compound & case & theory & remark & smallest-magnitude principal value of the ⁷⁵As hyperfine tensor [MHz] & arsenic-75 hyperfine tensor eigenvalue with the middle absolute value [MHz] & arsenic-75 hyperfine tensor eigenvalue with the largest absolute value [MHz] \\
\hline
AsGa & gallium vacancy adjacent to tin incorporated on the gallium sublattice, charge 0, spin 1, about Cs symmetry, nucleus: As with 4 Ga at 2.45 to 2.48 Å, 6.84 Å from the atom with the most spin, mean of 2 alike & HSE06 hybrid DFT & probably depends on the cell's size; the isotropic part lacks core polarization; in a test radical the isotropic part was over 25% off the all-electron value & -2.09 & -2.49 & 23.9 \\